Relaxed structures from a DFT study of NiCp(NO) adsorbed on Si-terminated NiSi2(111) precovered with 2.6 N(CH3)2 per nm²

They can include metastable forms and reference structures, such as a clean host or a free molecule. Learned potentials proposed many of the starting structures, and made any amorphous part.

A slab (C11H23N4Ni37OSi72), relaxed in rev-vdW-DF2 with the first 54 atoms held:
148
Lattice="11.5344 0 0 -5.7672 9.9891 0 0 0 30" pbc="T T F"
Si 0 2.22 6
Si 3.845 2.22 6
Si 7.69 2.22 6
Si -1.922 5.55 6
Si 1.922 5.55 6
Si 5.767 5.55 6
Si -3.845 8.879 6
Si 0 8.879 6
Si 3.845 8.879 6
Ni 1.922 1.11 6.785
Ni 5.767 1.11 6.785
Ni 9.612 1.11 6.785
Ni 0 4.44 6.785
Ni 3.845 4.44 6.785
Ni 7.69 4.44 6.785
Ni -1.922 7.769 6.785
Ni 1.922 7.769 6.785
Ni 5.767 7.769 6.785
Si 0 0 7.57
Si 3.845 0 7.57
Si 7.69 0 7.57
Si -1.922 3.33 7.57
Si 1.922 3.33 7.57
Si 5.767 3.33 7.57
Si -3.845 6.659 7.57
Si 0 6.659 7.57
Si 3.845 6.659 7.57
Si 1.922 1.11 9.139
Si 5.767 1.11 9.139
Si 9.612 1.11 9.139
Si 0 4.44 9.139
Si 3.845 4.44 9.139
Si 7.69 4.44 9.139
Si -1.922 7.769 9.139
Si 1.922 7.769 9.139
Si 5.767 7.769 9.139
Ni 0 0 9.924
Ni 3.845 0 9.924
Ni 7.69 0 9.924
Ni -1.922 3.33 9.924
Ni 1.922 3.33 9.924
Ni 5.767 3.33 9.924
Ni -3.845 6.659 9.924
Ni 0 6.659 9.924
Ni 3.845 6.659 9.924
Si 0 2.22 10.709
Si 3.845 2.22 10.709
Si 7.69 2.22 10.709
Si -1.922 5.55 10.709
Si 1.922 5.55 10.709
Si 5.767 5.55 10.709
Si -3.845 8.879 10.709
Si 0 8.879 10.709
Si 3.845 8.879 10.709
Si -1.892 3.29 12.293
Si 1.956 3.306 12.275
Si 5.794 3.301 12.289
Si -3.824 6.648 12.275
Si 0.028 6.644 12.282
Si 3.856 6.659 12.28
Si -5.741 9.963 12.284
Si -1.888 9.966 12.28
Si 1.951 9.962 12.306
Ni 0.04 2.193 13.03
Ni -1.895 5.525 13.021
Ni 1.945 5.529 13.037
Ni 5.774 5.544 13.024
Ni -3.811 8.858 13.039
Ni 3.88 2.19 13.058
Ni 7.72 2.187 13.068
Ni 0.023 8.851 13.067
Ni 3.881 8.867 13.088
Si 0.03 4.413 13.834
Si 3.862 4.416 13.83
Si 7.7 4.422 13.764
Si 1.947 1.077 13.862
Si 5.801 1.075 13.887
Si 9.657 1.102 13.907
Si -1.899 7.741 13.872
Si 1.951 7.746 13.873
Si 5.811 7.754 13.902
Si -1.872 5.484 15.39
Si 1.951 5.515 15.447
Si 5.766 5.507 15.399
Si -3.791 8.858 15.446
Si 7.737 2.129 15.549
Si 0.087 2.158 15.455
Si 3.894 2.159 15.456
Si 0.032 8.799 15.525
Si 3.923 8.847 15.544
Ni 7.681 4.372 15.989
Ni 1.993 1.054 16.144
Ni 0.047 4.393 16.099
Ni 3.856 4.387 16.105
Ni 1.984 7.715 16.139
Ni 5.809 1.028 16.181
Ni 9.702 1.108 16.181
Ni -1.905 7.66 16.176
Ni 5.869 7.689 16.208
Si 1.943 3.279 16.894
Si 5.758 3.272 16.934
Si 3.905 6.604 16.915
Si -1.896 3.419 16.97
Si -3.767 6.557 17.011
Si 0.017 6.608 17.035
Si -1.889 9.913 16.954
Si -5.716 9.91 17.079
Si 1.99 9.887 17.052
N 7.758 4.969 17.916
O -2.477 4.342 18.342
N 0.189 0.01 18.823
Ni 6.256 4.339 18.831
H 1.858 5.486 18.817
N 0.041 6.552 18.774
N 2.108 9.899 18.785
H 7.518 1.99 18.924
H -0.319 2.057 18.89
H 2.492 7.846 19.019
H -1.672 7.727 19.103
H 6.499 7.988 19.123
H 3.527 4.003 19.448
C 7.94 1.164 19.512
C 0.241 1.31 19.473
C 0.981 5.678 19.453
H 1.284 1.674 19.585
C -1.02 7.03 19.646
C 2.557 8.779 19.591
C -4.916 8.968 19.607
H 0.523 4.701 19.711
H -3.831 9.175 19.727
H 8.981 1.428 19.78
C 4.481 4.226 19.921
H 4.555 6.469 19.937
H 3.606 8.922 19.918
H -1.638 6.189 20.019
C 5.018 5.516 20.179
H 7.358 1.082 20.448
H 5.267 2.164 20.365
C 5.414 3.241 20.413
H 1.336 6.149 20.388
H -0.21 1.25 20.481
H -0.585 7.56 20.513
H 1.924 8.685 20.494
H 6.172 8.918 20.617
C 6.303 5.326 20.77
C 6.53 3.925 20.952
H 7.004 6.116 21.033
H 7.427 3.479 21.372

A slab (C11H23N4Ni37OSi72), relaxed in rev-vdW-DF2 with the first 54 atoms held:
148
Lattice="11.5344 0 0 -5.7672 9.9891 0 0 0 30" pbc="T T F"
Si 0 2.22 6
Si 3.845 2.22 6
Si 7.69 2.22 6
Si -1.922 5.55 6
Si 1.922 5.55 6
Si 5.767 5.55 6
Si -3.845 8.879 6
Si 0 8.879 6
Si 3.845 8.879 6
Ni 1.922 1.11 6.785
Ni 5.767 1.11 6.785
Ni 9.612 1.11 6.785
Ni 0 4.44 6.785
Ni 3.845 4.44 6.785
Ni 7.69 4.44 6.785
Ni -1.922 7.769 6.785
Ni 1.922 7.769 6.785
Ni 5.767 7.769 6.785
Si 0 0 7.57
Si 3.845 0 7.57
Si 7.69 0 7.57
Si -1.922 3.33 7.57
Si 1.922 3.33 7.57
Si 5.767 3.33 7.57
Si -3.845 6.659 7.57
Si 0 6.659 7.57
Si 3.845 6.659 7.57
Si 1.922 1.11 9.139
Si 5.767 1.11 9.139
Si 9.612 1.11 9.139
Si 0 4.44 9.139
Si 3.845 4.44 9.139
Si 7.69 4.44 9.139
Si -1.922 7.769 9.139
Si 1.922 7.769 9.139
Si 5.767 7.769 9.139
Ni 0 0 9.924
Ni 3.845 0 9.924
Ni 7.69 0 9.924
Ni -1.922 3.33 9.924
Ni 1.922 3.33 9.924
Ni 5.767 3.33 9.924
Ni -3.845 6.659 9.924
Ni 0 6.659 9.924
Ni 3.845 6.659 9.924
Si 0 2.22 10.709
Si 3.845 2.22 10.709
Si 7.69 2.22 10.709
Si -1.922 5.55 10.709
Si 1.922 5.55 10.709
Si 5.767 5.55 10.709
Si -3.845 8.879 10.709
Si 0 8.879 10.709
Si 3.845 8.879 10.709
Si -1.891 3.293 12.289
Si 1.952 3.312 12.277
Si 5.795 3.307 12.287
Si 0.029 6.646 12.281
Si -3.825 6.651 12.276
Si 3.859 6.661 12.281
Si -5.741 9.966 12.286
Si -1.887 9.972 12.282
Si 1.956 9.96 12.305
Ni 0.034 2.196 13.038
Ni -1.893 5.527 13.018
Ni 1.946 5.535 13.043
Ni 5.774 5.547 13.029
Ni -3.81 8.862 13.037
Ni 3.878 2.2 13.051
Ni 7.724 2.187 13.06
Ni 0.026 8.854 13.067
Ni 3.885 8.866 13.089
Si 0.032 4.42 13.834
Si 3.863 4.423 13.842
Si 7.701 4.426 13.756
Si 1.949 1.084 13.853
Si 5.797 1.083 13.868
Si 9.655 1.097 13.919
Si -1.896 7.744 13.868
Si 1.954 7.753 13.88
Si 5.812 7.757 13.912
Si 3.895 2.186 15.449
Si -1.865 5.497 15.386
Si 5.769 5.525 15.414
Si -3.793 8.871 15.441
Si 7.73 2.146 15.517
Si 0.078 2.161 15.465
Si 1.957 5.523 15.457
Si 0.037 8.814 15.522
Si 3.916 8.85 15.559
Ni 7.689 4.38 15.977
Ni 1.998 1.077 16.128
Ni 0.049 4.4 16.098
Ni 3.864 4.406 16.122
Ni 1.981 7.724 16.142
Ni 5.8 1.046 16.155
Ni 9.684 1.098 16.207
Ni -1.907 7.671 16.169
Ni 5.874 7.709 16.22
Si 1.947 3.299 16.912
Si 5.768 3.276 16.948
Si -1.896 3.401 16.936
Si 3.894 6.628 16.946
Si -1.895 9.924 16.924
Si -3.762 6.551 17.014
Si 0.013 6.633 17.035
Si -5.696 9.946 17.072
Si 1.955 9.974 17.06
N 7.792 4.945 17.901
O -2.444 4.305 18.322
N 0.303 0.088 18.803
Ni 6.332 4.293 18.849
H 1.954 5.756 18.835
N 0.023 6.589 18.779
N 1.923 9.868 18.794
H 3.848 8.995 18.897
H 5.765 0.681 19.05
H -0.808 1.866 19.015
H -4.43 8.257 19.016
H -1.81 7.563 19.127
C 0.015 1.325 19.508
H 0.899 1.996 19.547
H 3.592 4.522 19.535
C 1.042 5.801 19.452
C -4.521 9.235 19.514
C 2.959 9.154 19.52
C 6.525 0.133 19.62
C -1.125 6.868 19.632
H -3.508 9.693 19.564
H 0.704 4.764 19.651
H -1.677 5.942 19.878
H 2.594 8.169 19.871
C 4.579 4.511 19.99
H 0.314 9.175 19.981
H 5.151 6.673 20.081
H 4.911 2.31 20.297
C 5.394 5.632 20.278
C 5.297 3.322 20.375
H 1.308 6.267 20.418
H 3.272 9.737 20.406
H 6.812 0.734 20.502
H -0.292 1.105 20.547
H -4.869 9.067 20.55
H -0.784 7.334 20.574
C 6.625 5.134 20.822
C 6.55 3.716 20.924
H 7.487 5.742 21.09
H 7.332 3.06 21.299

A slab (C11H23N4Ni37OSi72), relaxed in rev-vdW-DF2 with the first 54 atoms held:
148
Lattice="11.5344 0 0 -5.7672 9.9891 0 0 0 30" pbc="T T F"
Si 0 2.22 6
Si 3.845 2.22 6
Si 7.69 2.22 6
Si -1.922 5.55 6
Si 1.922 5.55 6
Si 5.767 5.55 6
Si -3.845 8.879 6
Si 0 8.879 6
Si 3.845 8.879 6
Ni 1.922 1.11 6.785
Ni 5.767 1.11 6.785
Ni 9.612 1.11 6.785
Ni 0 4.44 6.785
Ni 3.845 4.44 6.785
Ni 7.69 4.44 6.785
Ni -1.922 7.769 6.785
Ni 1.922 7.769 6.785
Ni 5.767 7.769 6.785
Si 0 0 7.57
Si 3.845 0 7.57
Si 7.69 0 7.57
Si -1.922 3.33 7.57
Si 1.922 3.33 7.57
Si 5.767 3.33 7.57
Si -3.845 6.659 7.57
Si 0 6.659 7.57
Si 3.845 6.659 7.57
Si 1.922 1.11 9.139
Si 5.767 1.11 9.139
Si 9.612 1.11 9.139
Si 0 4.44 9.139
Si 3.845 4.44 9.139
Si 7.69 4.44 9.139
Si -1.922 7.769 9.139
Si 1.922 7.769 9.139
Si 5.767 7.769 9.139
Ni 0 0 9.924
Ni 3.845 0 9.924
Ni 7.69 0 9.924
Ni -1.922 3.33 9.924
Ni 1.922 3.33 9.924
Ni 5.767 3.33 9.924
Ni -3.845 6.659 9.924
Ni 0 6.659 9.924
Ni 3.845 6.659 9.924
Si 0 2.22 10.709
Si 3.845 2.22 10.709
Si 7.69 2.22 10.709
Si -1.922 5.55 10.709
Si 1.922 5.55 10.709
Si 5.767 5.55 10.709
Si -3.845 8.879 10.709
Si 0 8.879 10.709
Si 3.845 8.879 10.709
Si -1.885 3.308 12.291
Si 1.947 3.316 12.29
Si 5.792 3.314 12.279
Si -3.819 6.654 12.281
Si 0.042 6.65 12.293
Si 3.847 6.662 12.297
Si -5.746 9.97 12.302
Si -1.88 9.961 12.284
Si 1.947 9.96 12.293
Ni 3.883 2.195 13.025
Ni 7.721 2.188 13.025
Ni -1.878 5.544 13.013
Ni 5.773 5.551 13.011
Ni -3.804 8.863 13.036
Ni 0.027 2.203 13.058
Ni 1.943 5.531 13.076
Ni 0.04 8.854 13.081
Ni 3.858 8.876 13.063
Si 7.718 4.431 13.723
Si 1.956 1.088 13.839
Si 3.871 4.419 13.837
Si 5.79 7.771 13.849
Si 5.807 1.084 13.868
Si 9.634 1.095 13.901
Si 0.015 4.428 13.897
Si -1.886 7.744 13.88
Si 1.957 7.745 13.948
Si 3.903 2.174 15.409
Si -1.877 5.535 15.432
Si 5.782 5.554 15.409
Si 0.034 2.179 15.499
Si 7.732 2.175 15.451
Si -3.799 8.847 15.458
Si 1.961 5.512 15.556
Si 0.069 8.809 15.556
Si 3.869 8.848 15.603
Ni 7.721 4.422 15.922
Ni 1.983 1.084 16.098
Ni 3.898 4.374 16.103
Ni 5.822 7.768 16.111
Ni 5.82 1.074 16.153
Ni 9.646 1.087 16.186
Ni 0.008 4.398 16.188
Ni -1.884 7.724 16.166
Ni 1.995 7.703 16.236
Si 1.975 3.279 16.9
Si 5.861 3.338 16.906
Si 7.686 6.549 16.948
Si -1.888 9.972 16.891
Si 9.543 3.349 16.997
Si -5.711 9.957 17.017
Si 0.005 6.573 17.111
Si 4.009 6.554 17.078
Si 1.909 9.98 17.106
Ni 7.146 4.669 18.306
N 0.317 0.092 18.746
N 8.677 3.645 18.68
N 7.636 0.107 18.843
N -0.115 6.564 18.848
H -4.021 8.529 18.801
H 5.923 1.324 19.004
H -0.99 1.72 19.044
C 4.414 6.149 19.001
H -0.642 8.605 18.952
H 3.685 9.04 19.041
H 0.333 4.521 19.098
H 2.328 0.096 19.444
H 0.727 2.07 19.423
H 2.729 4.654 19.355
C 5.87 5.978 19.383
C -4.325 9.417 19.376
C -0.07 1.296 19.464
C 3.783 4.891 19.492
H 3.999 7.044 19.496
C 6.71 0.896 19.639
H 6.475 6.856 19.598
C -0.569 7.72 19.597
C 0.064 5.4 19.7
C 2.853 9.405 19.658
O 9.081 3.351 19.816
H -1.568 7.535 20.043
C 4.712 4.079 20.06
C 6.016 4.738 20.055
H 7.24 1.719 20.152
H -0.867 5.165 20.247
H 2.399 8.549 20.196
H 9.043 0.103 20.412
H 6.23 0.266 20.411
H 0.861 5.582 20.447
H 0.132 7.945 20.421
H -4.593 9.103 20.403
H -0.255 1.063 20.527
H 4.524 3.085 20.468
H 6.808 4.499 20.77

A slab (C11H23N4Ni37OSi72), relaxed in rev-vdW-DF2 with the first 54 atoms held:
148
Lattice="11.5344 0 0 -5.7672 9.9891 0 0 0 30" pbc="T T F"
Si 0 2.22 6
Si 3.845 2.22 6
Si 7.69 2.22 6
Si -1.922 5.55 6
Si 1.922 5.55 6
Si 5.767 5.55 6
Si -3.845 8.879 6
Si 0 8.879 6
Si 3.845 8.879 6
Ni 1.922 1.11 6.785
Ni 5.767 1.11 6.785
Ni 9.612 1.11 6.785
Ni 0 4.44 6.785
Ni 3.845 4.44 6.785
Ni 7.69 4.44 6.785
Ni -1.922 7.769 6.785
Ni 1.922 7.769 6.785
Ni 5.767 7.769 6.785
Si 0 0 7.57
Si 3.845 0 7.57
Si 7.69 0 7.57
Si -1.922 3.33 7.57
Si 1.922 3.33 7.57
Si 5.767 3.33 7.57
Si -3.845 6.659 7.57
Si 0 6.659 7.57
Si 3.845 6.659 7.57
Si 1.922 1.11 9.139
Si 5.767 1.11 9.139
Si 9.612 1.11 9.139
Si 0 4.44 9.139
Si 3.845 4.44 9.139
Si 7.69 4.44 9.139
Si -1.922 7.769 9.139
Si 1.922 7.769 9.139
Si 5.767 7.769 9.139
Ni 0 0 9.924
Ni 3.845 0 9.924
Ni 7.69 0 9.924
Ni -1.922 3.33 9.924
Ni 1.922 3.33 9.924
Ni 5.767 3.33 9.924
Ni -3.845 6.659 9.924
Ni 0 6.659 9.924
Ni 3.845 6.659 9.924
Si 0 2.22 10.709
Si 3.845 2.22 10.709
Si 7.69 2.22 10.709
Si -1.922 5.55 10.709
Si 1.922 5.55 10.709
Si 5.767 5.55 10.709
Si -3.845 8.879 10.709
Si 0 8.879 10.709
Si 3.845 8.879 10.709
Si -1.898 3.293 12.285
Si 1.957 3.311 12.274
Si 5.789 3.301 12.295
Si -3.825 6.647 12.278
Si 0.029 6.651 12.282
Si 3.857 6.662 12.281
Si -5.737 9.964 12.274
Si -1.889 9.968 12.292
Si 1.949 9.966 12.307
Ni 0.036 2.194 13.027
Ni -1.893 5.525 13.017
Ni 1.941 5.535 13.042
Ni 5.772 5.543 13.023
Ni -3.814 8.857 13.041
Ni 3.873 2.192 13.056
Ni 7.716 2.189 13.071
Ni 0.025 8.857 13.063
Ni 3.885 8.876 13.089
Si 0.03 4.415 13.821
Si 3.861 4.417 13.834
Si 7.699 4.426 13.763
Si 1.952 1.077 13.854
Si 5.789 1.081 13.9
Si 9.648 1.111 13.897
Si -1.894 7.748 13.874
Si 5.813 7.747 13.896
Si 1.95 7.753 13.871
Si 0.094 2.164 15.411
Si -1.858 5.486 15.38
Si 5.778 5.503 15.402
Si 3.887 2.175 15.488
Si 1.957 5.533 15.451
Si -3.767 8.852 15.453
Si 3.938 8.861 15.51
Si 7.717 2.139 15.554
Si 0.041 8.822 15.563
Ni 7.691 4.377 15.988
Ni 1.98 1.048 16.135
Ni 0.065 4.388 16.084
Ni 3.859 4.404 16.11
Ni 2 7.747 16.143
Ni 5.79 1.054 16.19
Ni 9.698 1.124 16.183
Ni -1.88 7.658 16.161
Ni 5.888 7.688 16.213
Si 1.949 3.274 16.902
Si -1.879 3.421 16.932
Si 3.909 6.615 16.878
Si -5.71 9.96 16.936
Si 5.751 3.301 17.006
Si -3.731 6.566 17.015
Si 0.045 6.612 17.029
Si -1.873 9.918 17.059
Si 1.974 9.931 17.05
N 7.804 4.963 17.896
O -2.439 4.324 18.318
H 2.053 5.579 18.743
N 0.139 6.473 18.762
H -3.779 8.679 18.788
N -2.054 9.898 18.792
N 2.143 9.983 18.787
H 7.64 2.091 18.935
Ni 6.317 4.438 18.873
H 2.467 7.924 19.036
H 5.395 1.115 19.137
H -1.705 7.39 19.132
C 1.166 5.663 19.391
C -3.253 9.4 19.433
C 8.134 1.261 19.461
H 9.214 1.5 19.543
H 0.806 4.637 19.607
C 2.67 8.868 19.554
H 1.802 0.229 19.67
C 4.568 0.655 19.692
H 4.334 6.431 19.663
C -0.949 6.803 19.665
H 3.766 8.962 19.711
H 3.759 3.786 19.853
C 4.985 5.657 20.062
H -1.427 5.889 20.063
H 3.995 1.45 20.206
C 4.692 4.261 20.151
H 1.482 6.125 20.345
H -2.995 8.888 20.379
H 7.719 1.216 20.485
C 6.308 5.841 20.533
H 6.861 6.779 20.525
H -0.569 7.403 20.514
H -0.772 9.979 20.469
H 2.189 8.836 20.55
C 5.813 3.609 20.783
H 5.882 2.555 21.029
C 6.811 4.578 21.002
H 7.806 4.4 21.403

A slab (C11H23N4Ni37OSi72), relaxed in rev-vdW-DF2 with the first 54 atoms held:
148
Lattice="11.5344 0 0 -5.7672 9.9891 0 0 0 30" pbc="T T F"
Si 0 2.22 6
Si 3.845 2.22 6
Si 7.69 2.22 6
Si -1.922 5.55 6
Si 1.922 5.55 6
Si 5.767 5.55 6
Si -3.845 8.879 6
Si 0 8.879 6
Si 3.845 8.879 6
Ni 1.922 1.11 6.785
Ni 5.767 1.11 6.785
Ni 9.612 1.11 6.785
Ni 0 4.44 6.785
Ni 3.845 4.44 6.785
Ni 7.69 4.44 6.785
Ni -1.922 7.769 6.785
Ni 1.922 7.769 6.785
Ni 5.767 7.769 6.785
Si 0 0 7.57
Si 3.845 0 7.57
Si 7.69 0 7.57
Si -1.922 3.33 7.57
Si 1.922 3.33 7.57
Si 5.767 3.33 7.57
Si -3.845 6.659 7.57
Si 0 6.659 7.57
Si 3.845 6.659 7.57
Si 1.922 1.11 9.139
Si 5.767 1.11 9.139
Si 9.612 1.11 9.139
Si 0 4.44 9.139
Si 3.845 4.44 9.139
Si 7.69 4.44 9.139
Si -1.922 7.769 9.139
Si 1.922 7.769 9.139
Si 5.767 7.769 9.139
Ni 0 0 9.924
Ni 3.845 0 9.924
Ni 7.69 0 9.924
Ni -1.922 3.33 9.924
Ni 1.922 3.33 9.924
Ni 5.767 3.33 9.924
Ni -3.845 6.659 9.924
Ni 0 6.659 9.924
Ni 3.845 6.659 9.924
Si 0 2.22 10.709
Si 3.845 2.22 10.709
Si 7.69 2.22 10.709
Si -1.922 5.55 10.709
Si 1.922 5.55 10.709
Si 5.767 5.55 10.709
Si -3.845 8.879 10.709
Si 0 8.879 10.709
Si 3.845 8.879 10.709
Si -1.904 3.312 12.292
Si 1.954 3.314 12.283
Si 5.799 3.312 12.293
Si -3.813 6.639 12.282
Si 0.031 6.638 12.287
Si 3.883 6.636 12.29
Si -5.738 9.975 12.271
Si -1.889 9.977 12.279
Si 1.95 9.976 12.284
Ni 0.026 2.203 13.034
Ni 3.876 2.202 13.046
Ni -1.896 5.533 13.05
Ni -3.818 8.865 13.032
Ni 3.879 8.862 13.029
Ni 7.71 2.197 13.063
Ni 1.957 5.531 13.05
Ni 5.813 5.529 13.057
Ni 0.032 8.861 13.056
Si 1.955 1.096 13.841
Si 9.643 1.09 13.842
Si 0.031 4.42 13.844
Si 1.965 7.748 13.838
Si 5.794 7.746 13.84
Si -1.894 7.751 13.84
Si 5.791 1.097 13.89
Si 3.891 4.42 13.864
Si 7.727 4.407 13.893
Si 0.065 2.182 15.436
Si -3.78 8.844 15.41
Si 3.914 8.822 15.44
Si 3.91 2.201 15.47
Si 7.756 2.187 15.521
Si -1.865 5.51 15.488
Si 1.979 5.515 15.492
Si 5.838 5.497 15.52
Si 0.067 8.87 15.465
Ni 1.998 1.07 16.123
Ni 9.681 1.055 16.102
Ni 0.05 4.386 16.112
Ni 3.899 4.416 16.133
Ni -1.85 7.738 16.107
Ni 1.996 7.74 16.096
Ni 5.84 7.722 16.115
Ni 5.808 1.092 16.185
Ni 7.771 4.401 16.182
Si -5.707 9.958 16.843
Si 1.988 3.291 16.893
Si 0.068 6.624 16.905
Si 1.987 9.94 16.899
Si -1.818 3.282 17.049
Si -3.752 6.64 16.963
Si 3.939 6.613 17.04
Si -1.875 9.903 16.964
Si 5.845 3.315 17.06
Ni -2.673 8.131 18.506
N -1.743 3.041 18.791
N 5.786 3.376 18.803
N 3.931 6.685 18.79
H 4.493 1.716 18.927
H 7.859 2.178 18.915
C -0.018 6.65 18.851
H 5.001 8.5 18.892
H 0.262 3.659 19.018
H 7.411 4.687 19.084
H 2.905 4.863 19.058
H 0.543 5.744 19.138
H 1.534 8.274 19.224
N -3.708 9.197 19.315
C 8.822 2.17 19.443
H -1.993 5.665 19.391
C -1.426 6.598 19.376
H 9.188 1.123 19.485
C -0.483 3.03 19.521
C 4.415 7.832 19.54
C 0.541 7.893 19.454
H -0.064 2.006 19.597
C 4.914 2.503 19.571
C 6.485 4.381 19.593
C 3.259 5.723 19.647
H 5.88 5.289 19.755
H 4.074 3.048 20.038
H 3.584 8.418 19.981
O 1.712 0.023 20.089
H 2.401 6.182 20.171
C -1.607 7.688 20.249
C -0.388 8.492 20.241
H 5.487 2.007 20.379
H 3.948 5.348 20.427
H 5.068 7.502 20.371
H 8.651 2.511 20.48
H -0.639 3.41 20.548
H 6.753 3.96 20.578
H -0.266 9.431 20.781
H -2.37 7.749 21.026

A slab (C11H23N4Ni37OSi72), relaxed in rev-vdW-DF2 with the first 54 atoms held:
148
Lattice="11.5344 0 0 -5.7672 9.9891 0 0 0 30" pbc="T T F"
Si 0 2.22 6
Si 3.845 2.22 6
Si 7.69 2.22 6
Si -1.922 5.55 6
Si 1.922 5.55 6
Si 5.767 5.55 6
Si -3.845 8.879 6
Si 0 8.879 6
Si 3.845 8.879 6
Ni 1.922 1.11 6.785
Ni 5.767 1.11 6.785
Ni 9.612 1.11 6.785
Ni 0 4.44 6.785
Ni 3.845 4.44 6.785
Ni 7.69 4.44 6.785
Ni -1.922 7.769 6.785
Ni 1.922 7.769 6.785
Ni 5.767 7.769 6.785
Si 0 0 7.57
Si 3.845 0 7.57
Si 7.69 0 7.57
Si -1.922 3.33 7.57
Si 1.922 3.33 7.57
Si 5.767 3.33 7.57
Si -3.845 6.659 7.57
Si 0 6.659 7.57
Si 3.845 6.659 7.57
Si 1.922 1.11 9.139
Si 5.767 1.11 9.139
Si 9.612 1.11 9.139
Si 0 4.44 9.139
Si 3.845 4.44 9.139
Si 7.69 4.44 9.139
Si -1.922 7.769 9.139
Si 1.922 7.769 9.139
Si 5.767 7.769 9.139
Ni 0 0 9.924
Ni 3.845 0 9.924
Ni 7.69 0 9.924
Ni -1.922 3.33 9.924
Ni 1.922 3.33 9.924
Ni 5.767 3.33 9.924
Ni -3.845 6.659 9.924
Ni 0 6.659 9.924
Ni 3.845 6.659 9.924
Si 0 2.22 10.709
Si 3.845 2.22 10.709
Si 7.69 2.22 10.709
Si -1.922 5.55 10.709
Si 1.922 5.55 10.709
Si 5.767 5.55 10.709
Si -3.845 8.879 10.709
Si 0 8.879 10.709
Si 3.845 8.879 10.709
Si -1.893 3.312 12.282
Si 1.952 3.31 12.277
Si 5.795 3.312 12.283
Si -3.809 6.641 12.277
Si 0.033 6.644 12.282
Si 3.876 6.644 12.276
Si -5.736 9.971 12.283
Si -1.891 9.972 12.275
Si 1.951 9.975 12.278
Ni 1.959 5.529 13.047
Ni 5.801 5.536 13.046
Ni -3.805 8.857 13.048
Ni 3.875 8.861 13.05
Ni 0.033 2.201 13.054
Ni 3.871 2.196 13.051
Ni 7.718 2.202 13.058
Ni -1.887 5.531 13.054
Ni 0.032 8.868 13.05
Si 1.95 1.085 13.867
Si 5.797 1.097 13.873
Si 9.644 1.091 13.858
Si 0.037 4.421 13.858
Si 3.883 4.418 13.852
Si 7.722 4.422 13.857
Si -1.882 7.747 13.866
Si 1.952 7.749 13.855
Si 5.801 7.757 13.855
Si 0.043 2.174 15.47
Si 3.878 2.183 15.459
Si 7.722 2.203 15.476
Si -1.85 5.518 15.47
Si 1.974 5.515 15.453
Si 5.827 5.525 15.45
Si -3.779 8.838 15.452
Si 0.056 8.864 15.457
Si 3.891 8.861 15.46
Ni 9.639 1.085 16.126
Ni 0.066 4.396 16.129
Ni 3.906 4.405 16.134
Ni 7.75 4.424 16.127
Ni 1.968 7.736 16.136
Ni 5.82 7.757 16.139
Ni 1.961 1.062 16.155
Ni 5.803 1.092 16.16
Ni -1.854 7.732 16.153
Si -1.868 3.305 16.915
Si 1.982 3.303 16.911
Si -3.803 6.639 16.903
Si 3.901 6.631 16.86
Si -1.885 9.947 16.912
Si 1.962 9.955 16.918
Si 5.793 3.317 17.017
Si 0.071 6.652 17.017
Si -5.708 9.95 17.023
N 11.403 0.054 18.758
H 7.491 1.971 18.827
N 5.914 3.376 18.753
N 0.067 6.508 18.76
H -2.01 6.152 18.886
H 1.017 1.805 19.006
H 2.12 6.888 19.041
H 4.572 8.234 18.965
H 4.296 4.687 19.075
H 3.918 1.586 19.435
C 7.062 2.79 19.427
C -1.085 5.939 19.443
C 0.188 1.267 19.492
H -0.682 1.956 19.55
C 1.29 6.36 19.531
C 4.66 9.219 19.45
H -0.041 9.571 19.547
H 3.652 9.69 19.462
H 7.86 3.54 19.604
C 5.198 4.329 19.591
H -0.994 4.838 19.551
H 1.576 5.293 19.651
H 5.829 5.201 19.843
C 4.192 1.028 20.328
O 7.165 7.288 20.334
H 6.753 2.371 20.4
H -1.182 6.383 20.449
C -0.61 9.964 20.388
H 0.497 1.009 20.52
H 4.895 3.839 20.534
H 1.148 6.787 20.541
H 4.978 9.062 20.495
N -3.601 8.13 20.607
Ni -2.49 9.24 20.961
C 3.65 1.207 21.637
C -0.556 9.494 21.737
H 2.877 1.919 21.915
H 0.069 8.685 22.107
C 4.279 0.266 22.509
H 4.07 0.135 23.567
